Fe2GaAl (Pmmm)
functional: r2SCAN
largest local moment: 2.57 Bohr magnetons
μ_0M_s: 0.00 T
magnitude of the spin polarisation P at the Fermi energy: 0.00 %
magnetic energy difference ΔE = E_other − EFM (lowest-energy other order): -31 meV per magnetic atom

LaRu2Si2 (I4/mmm), no spin
functional: r2SCAN
shear modulus: 79.3 GPa
Young's modulus: 197 GPa

AgSn3Te4 (P2/c)
functional: r2SCAN+rVV10
ΔEf: -0.23 eV per atom

In4AsP3 (Amm2)
functional: AFQMC on cohesion (with the RPA's size correction)
AFQMC cohesive energy: 3.32 eV per atom
fraction of the cohesive energy due to electron correlation: 49 %

Cs2Ba(SeO3)2 (R-3m)
functional: diffusion Monte Carlo on cohesion (with LDA's fixed nodes)
atomisation energy per atom calculated with diffusion QMC: 4.01 eV per atom

Na2CeO3 (C2/c)
functional: r2SCAN
mass density: 4.55 g/cc
formation energy ΔEcp relative to the most competing phases: -75 meV per atom
cohesive energy: 5.11 eV per atom

Ca3Cu4Ge4 (Immm)
functional: r2SCAN
magnetic moment per atom: 0.00 μB per atom

Tl2HgSnS4 (110) (I-42m)
functional: r2SCAN
specific surface energy: 0.12 J/m²

In2AlSb3 (Imm2)
functional: the RPA on the bulk modulus (on r2SCAN's orbitals)
bulk modulus in the random-phase approximation: 50.5 GPa

Cs3SiF7 (310) (P4/mbm)
functional: r2SCAN
specific surface energy: 0.24 J/m²

perovskite YVO3 (Pnma)
functional: r2SCAN+U
mass density: 5.53 g/cc
formation energy ΔEcp relative to the most competing phases: -48 meV per atom

Ti2ReB2 (P4/mbm)
functional: PBEsol+DMFT at 600 K with a fixed double counting
percentage of magnetic-ion-derived states at the poorer edge of the DMFT gap Eg, reported as 0 if Eg is zero or set by a wide band: 0.00 %

Fe4Ni5Zn (111) (Pmmm)
functional: r2SCAN
specific surface energy: 2.30 J/m²

Ba4SbAsO (I4mm)
functional: r2SCAN
cell volume per atom: 35.1 Å³ per atom

xenotime yttrium phosphate (100)
functional: r2SCAN
IP: 7.54 eV

Mg2MnWO6 (R3), transition: Néel
functional: HSE06 fit to orders, Monte Carlo
Néel temperature TN from a fit to HSE06 energies of magnetic orderings: 9 K

FeSiB (130) (Cmcm)
functional: r2SCAN
work function Φ: 4.96 eV

SrV2O5 (Pmmn)
functional: r2SCAN+U
magnetic moment per atom: 0.00 μB per atom

BaAlO(BO3) (P-6)
functional: diffusion Monte Carlo on cohesion (with LDA's fixed nodes, against r2SCAN+rVV10)
change in cohesive energy on going from DFT to diffusion QMC: -0.21 eV per atom

TaSe5 (Cmcm)
functional: rev-vdW-DF2
cell volume per atom: 24.7 Å³ per atom

MnPd6Zn5 (131) (Cmmm)
functional: r2SCAN
work function Φ: 4.23 eV

copper metavanadate (P-1)
functional: r2SCAN+U
energy lowering from the most stable collinear to a spiral spin structure: 0.0 meV per magnetic atom
spin-spiral turn angle between the closest neighbors that turn, measured from collinear alignment: 0.00 deg
twist rate of the spin spiral: 0 ° per nm

BaGdCuTe3 (Cmcm)
functional: r2SCAN
shear modulus: 17 GPa
Young's modulus: 44 GPa

Ca2PdSi (P21/m)
functional: revTPSS
ΔEf: -0.59 eV per atom

Na2BaTa2O7 (I4/mmm), partner: Pd(001), face: (0 0 1)
functional: r2SCAN
r2SCAN work of adhesion to Pd(001): 0.53 J/m²
wetting ratio with the palladium (001) surface calculated using the r²SCAN meta-GGA: 0.15
r2SCAN interface energy with Pd(001): 1.70 J/m²

Ge3As2P (C2/m)
functional: r2SCAN+rVV10
cell volume per atom: 22.8 Å³ per atom

Ti3CSb (Imma)
functional: r2SCAN
ΔEf: -0.70 eV per atom

Ta2MoTc (Fm-3m)
functional: r2SCAN
cell volume per atom: 16.3 Å³ per atom

Rb3AsS3 (P213)
functional: r2SCANh
magnetic moment per atom: 0.00 μB per atom

MgCoGa (Imma)
functional: r2SCAN
magnetic moment per atom: 0.46 μB per atom

In2BiSe (P-3m1)
functional: r2SCAN+rVV10
mass density: 6.37 g/cc
formation energy ΔEcp relative to the most competing phases: 93 meV per atom
cohesive energy: 2.87 eV per atom
DOS at EF: 0.01 per eV per atom

CaAuP (10-12) (P63/mmc)
functional: r2SCAN
specific surface energy: 0.79 J/m²